Within HSE06 hybrid DFT, copper germanium selenide(100) surface in Cmc2<sub>1</sub> (slab thickness = 11.7 Å) is found to have a surface energy per unit area of 0.17 J/m2.
CrRu<sub>2</sub>(100) surface in C2/m (slab thickness = 18.5 Å) was studied in MACE-MPA-0 (machine-learned potential), where its surface energy per unit area equals 2.88 J/m2.